First-principles data

Within RPBE ΔSCF on r2SCAN+rVV10 geometries, a surface Ru atom (bonded to 9 Ru, and to C and W of the adsorbate; level with the adsorbate-free surface's top heavy atom; one of 2 alike) beside the adsorbed product of the step W(CO)5* → W(CO)4* + CO* (earlier: W(CO)6 dissociates at its bond to CO) on bare Ru(0001) (coverage 0.99 per nm²) (remark: its lab check passed, but had no case like this; the product may have lower forms) is found to have a core-level Ru 3d5/2 binding energy (from the Fermi level, calibrated to one measured line) of 279.83 eV and a core-level Ru 3d5/2 binding-energy shift (relative to the substrate's own line) of -0.16 eV.
Within r2SCAN ΔSCF on r2SCAN+rVV10 geometries, a Ru atom (in C8H8O2Ru; bonded to 6 C, and to N of the surface) of the adsorbed product of the step Ru(chd)(CO)3 → Ru(chd)(CO)2* + CO (chd = 1,3-cyclohexadiene) on β-Si3N4 (0001) with surface densities of 6.0 nm⁻² for NH2 and 6.0 nm⁻² for NH (adsorption density 0.67 nm⁻²) (remark: its lab check passed, but had no case like this; its calibration, in a metal, may not carry over; the product may have lower forms; less sure for a transition metal in a compound) is found to have a core-level Ru 3d5/2 binding energy (from the vacuum level of the adsorbate-free surface, calibrated to one measured line) of 285.00 eV.
A Ru atom (in O3Ru; bonded to 3 O, and to 3 Si and 2 Ni of the surface) of reacted RuO4 (split into O3Ru (on Ni and Si) and O (on Si)) on bare NiSi(010), in the setting Pnma, whose b is the shortest axis (coverage 0.89 per nm²) was studied in PBEsol ΔSCF on r2SCAN+rVV10 geometries (remark: its lab check passed, but had no case like this; the thin slab distorts; the surface is metastable, as it has a lower form; its calibration, in a metal, may not carry over; other products may be lower; less sure for a transition metal in a compound), where its core-level Ru 3d5/2 binding energy (from the Fermi level, calibrated to one measured line) equals 280.10 eV.
Within r2SCAN ΔSCF on r2SCAN+rVV10 geometries, a Ru atom (in C5H5Ru; bonded to 5 C, and to 3 Ir of the surface) of the adsorbed product of the step RuCp2 → Ru(C5H5)* + C5H5* on bare Ir(111) surface (adsorption density 0.98 nm⁻²) (remark: its lab check passed, but had no case like this; its calibration, in a metal, may not carry over; the product may have lower forms; less sure for a transition metal in a compound) is found to have a core-level Ru 3d5/2 binding energy (from the Fermi level, calibrated to one measured line) of 279.72 eV.
Within HSE06 ΔSCF on r2SCAN+rVV10 geometries, a Ru atom (bonded to 4 O, and to 2 O of the surface) of intact adsorbed RuO4 on hydroxylated monoclinic ZrO2(-111), with 4.5 bridging OH per nm² (coverage 0.75 per nm²) (remark: its lab check passed, but had no case like this; its calibration, in a metal, may not carry over; a bond of the surface opens; less sure, as electrons probably drifted into a level that the hole pulls down; functionals disagree widely; less sure for a transition metal in a compound) is found to have a core-level Ru 3d5/2 binding energy (from the vacuum level of the adsorbate-free surface, calibrated to one measured line) of 292.76 eV.
Within RPBE ΔSCF on r2SCAN+rVV10 geometries, a surface Ru atom (bonded to 6 Al and 4 Ru, and to Si of the adsorbate; level with the adsorbate-free surface's top heavy atom) beside reacted SiI4 (split into ISi (on Ru) and 3 × I (on Ru)) on bare RuAl(110) (coverage 1.00 per nm²) (remark: its lab check passed, but had no case like this; its calibration, in a metal, may not carry over; other products may be lower) is found to have a core-level Ru 3d5/2 binding energy (from the Fermi level, calibrated to one measured line) of 278.86 eV.
A Ru atom (in a molecule with no bond to the surface; bonded to 10 C) of intact adsorbed RuCp2 on a-SiO2 (4.1 OH/nm²) (adsorption density 0.69 nm⁻²) was studied in HSE06 ΔSCF on r2SCAN+rVV10 geometries (remark: its lab check passed, but had no case like this; one small patch, and a learned potential made the glass; the surface is metastable, as it has a lower form; its calibration, in a metal, may not carry over; less sure for a transition metal in a compound), where its core-level Ru 3d5/2 binding energy (from the vacuum level of the adsorbate-free surface, calibrated to one measured line) equals 286.02 eV.
Within PBEsol ΔSCF on r2SCAN+rVV10 geometries, a Ru atom (bonded to 4 O) of intact adsorbed RuO4 on O-covered Mo(110) (0.50 ML, threefold sites, 2×1) (adsorption density 0.89 nm⁻²) (remark: its lab check passed, but had no case like this; partly dissociated, with a bond stretched by over 18%; its calibration, in a metal, may not carry over; at best metastable, as a reacted form is lower; a bond of the surface opens; less sure for a transition metal in a compound) is found to have a core-level Ru 3d5/2 binding energy (from the Fermi level, calibrated to one measured line) of 281.01 eV.